DFT results

Na2SnF6 in P-31m; PET-MAD-S 1.6 (machine-learned potential); lowest optical phonon at the zone centre (negative if imaginary) 57.89 cm⁻¹